Calculated properties

r2SCAN run on Ca3Pd2Ge7 (Cmmm) finished: shortest Pd–Ge bond length = 2.45 Å, distance between nearest germanium atoms = 2.53 Å, shortest Ca–Ge bond length = 3.02 Å
r2SCAN run on Ti2PtZn2 (I4/mmm, No. 139) finished: density of states at the Fermi level = 0.42 per eV per atom
r2SCAN run on kröhnkite-type Na2Cd(SeO4)2·2H2O finished: B/G = 2.11, longitudinal sound velocity = 4.20 km/s, shear wave velocity = 2.26 km/s, average speed of sound = 2.52 km/s, T_D = 332 K, κ_min = 0.95 W/mK
r2SCAN run on Y4Al (I4/m, No. 87) finished: ρλ along the worst axis = 45.4 ×10⁻¹⁶ Ω m²
r2SCAN run on Ba2P2O7 (Amm2) finished: average Ba Bader charge = 1.71 e, average P Bader charge = 3.85 e, average O Bader charge = -1.59 e
r2SCAN run on La2Co3RuP4 (P-4m2, No. 115) finished: imaginary part of the interband dielectric function at 3 eV = 12, imaginary part of the interband dielectric function at 5 eV = 9.8
r2SCAN + SOC run on Tl2PaTaO8 (Cmmm) finished: valence-band spin splitting = 0.00 meV, α (VB spin splitting) = 0.00 eV Å, CB spin splitting = 0.00 meV, spin-splitting coefficient α for conduction electrons = 0.00 eV Å
r2SCAN run on Pd8Pt (I4/mmm, No. 139) finished: ΔE_f = -0.01 eV atom⁻¹
r2SCAN+rVV10 run on C18H15ClN4O2 (P-1) finished: effective electron mass at 30° to the b* axis = 1.7 mₑ, electron effective mass m_e* at 10° to [1−1−1] = 3.9 mₑ, electron effective mass at 20° from the a axis = 13 mₑ
r2SCAN+U run on Bi2CuFeO6 (R3, No. 146) finished: shortest Fe–O bond length = 1.94 Å, shortest Cu–O bond length = 1.98 Å, shortest Bi–O bond length = 2.29 Å
r2SCAN run on NbCrGa (Amm2, No. 38) finished: mean atomic volume = 15.1 Å³ per atom
r2SCAN+U run on Mg14CoAlO16 (Pmmm, No. 47) finished: B/G = 1.33, longitudinal sound velocity = 9.40 km/s, shear wave velocity = 5.76 km/s, average speed of sound = 6.36 km/s, T_D = 902 K, κ_min = 2.6 W/mK
r2SCAN run on γ-iron disilicide finished: imaginary part of the interband dielectric function at 3 eV = 5.6, imaginary part of the interband dielectric function at 5 eV = 8.8
r2SCAN + SOC run on Y2MgCo2 (Cmmm, No. 65) finished: cobalt orbital moment m_orb for S ∥ a = 0.062 Bohr magnetons, μ_orb of Co (spins ∥ c) = 0.059 Bohr magnetons
HSE06 run on ZnCoIrO6 (P-31c, No. 163) finished: size of the largest magnetic moment inside any iridium atomic sphere = 0.86 Bohr magnetons, size of the largest magnetic moment inside any oxygen atomic sphere = 0.30 Bohr magnetons, size of the largest magnetic moment inside any cobalt atomic sphere = 0.14 Bohr magnetons
r2SCAN run on Cs2Mo15S19 (R-3c, No. 167) finished: net spin moment = 0.00 Bohr magnetons per atom
r2SCAN run on CrPt2Cu (P4/mmm, No. 123) finished: reflectance at 450 nm = 61 %, reflectance at 550 nm = 63 %, reflectance at 633 nm = 64 %, reflectance at 650 nm = 65 %
r2SCAN run on CrNi9In2 (P4/mmm) finished: shortest Cr–Ni bond length = 2.47 Å, distance between nearest nickel atoms = 2.47 Å, shortest Ni–In bond length = 2.58 Å
r2SCAN+U+rVV10 run on Rb3Mn2Br5Cl2 (I4/mmm) finished: occupation n_3p per Cl atom = 5.7, Cl 3p-band center vs. VBM (occupied states) = -1.69 eV
HSE06 run on Cs3Cr2Cl9 (P6_3/mmc, No. 194) finished: size of the largest magnetic moment inside any chromium atomic sphere = 2.71 Bohr magnetons
r2SCAN run on YMgZn (P-62m, No. 189) finished: zz component of the Y electric-field-gradient tensor in its principal axis system = 4.56 ×10²¹ V/m², η_Q(Y) = 0.55, zz component of the Mg electric-field-gradient tensor in its principal axis system = 0.44 ×10²¹ V/m², η_Q(Mg) = 0.71, magnitude of the Mg quadrupole coupling constant = 2.13 MHz, highest nuclear quadrupole resonance frequency of magnesium = 0.590 MHz
r2SCAN run on CoCu14In (Amm2) finished: mean atomic volume = 12.0 Å³ per atom
r2SCAN run on La3RhSi3 (C2/m, No. 12) finished: net spin moment = 0.00 Bohr magnetons per atom
r2SCAN run on MgPt5As (P4/mmm, No. 123) finished: zz component of the Mg electric-field-gradient tensor in its principal axis system = -0.06 ×10²¹ V/m², η_Q(Mg) = 0.00, magnitude of the Mg quadrupole coupling constant = 0.266 MHz, highest nuclear quadrupole resonance frequency of magnesium = 0.080 MHz, zz component of the As electric-field-gradient tensor in its principal axis system = 4.11 ×10²¹ V/m², η_Q(As) = 0.00
r2SCAN run on PtAu7Zn4 (P-1, No. 2) finished: unscreened plasma frequency = 5.15 eV, rms electron group velocity at E_F = 7.74 ×10⁵ m/s, product of electrical resistivity ρ and carrier mean free path λ = 15.4 ×10⁻¹⁶ Ω m², smallest principal plasma frequency = 4.38 eV, maximum plasma frequency = 5.59 eV, resistivity–mean free path product along the best axis = 12.8 ×10⁻¹⁶ Ω m²
r2SCAN+rVV10 run on K3Sc2SbTe6 (C2/m) finished: DOS effective mass m_d* of the conduction band = 4.2 mₑ, N_C (300 K) = 2.2e+20 per cm³, gap to the next-higher conduction band = 0.02 eV, hole effective mass m_h* = 0.98 mₑ, hole DOS effective mass = 4.2 mₑ, effective density of states in the valence band at 300 K = 2.2e+20 per cm³
r2SCAN+rVV10 run on Ba2CuAgN (P2_1/m, No. 11) finished: occupation n_2p per N atom = 4.6, N 2p-band center vs. E_F (occupied states) = -2.42 eV
r2SCAN+rVV10 run on La4YSe5 (I4/m, No. 87) finished: unscreened Drude plasma energy = 4.90 eV, lowest principal unscreened plasma frequency = 4.84 eV, energy of the lowest plasmon mode = 11.54 eV, negative of the ratio of the real to the imaginary part of the permittivity at 633 nm = 0.74, solar absorptance at zero transmittance = 41 %, VLT (10 nm film) = 71 %
r2SCAN run on Ca2CuAu6 (P-3m1, No. 164) finished: average Bader volume of Ca = 13.3 Å^3, average Bader volume of Cu = 13.2 Å^3, average Bader volume of Au = 23.1 Å^3
r2SCAN run on LaW2B6 (Immm, No. 71) finished: imaginary part of the interband dielectric function at 3 eV = 12, imaginary part of the interband dielectric function at 5 eV = 12
r2SCAN run on Ag9In2Sn (P4/mmm) finished: C11 = 106 GPa, C12 = 83.1 GPa, C13 = 82.4 GPa, C33 = 107 GPa, C44 = 35.5 GPa, C66 = 38.2 GPa
r2SCAN+U shifted to the HSE06 gap run on Co2Fe3Ti(PO4)6 (R3, No. 146) finished: theoretical absorption onset energy minus bandgap = 0.02 eV, lowest photon energy with direct absorption coefficient α_dir ≥ 10 μm⁻¹ = 1.58 eV, direct optical absorption coefficient α at λ = 589 nm = 9.2 per μm, ideal PCE at 0.5 μm absorber thickness (direct transitions only) = 31.7 %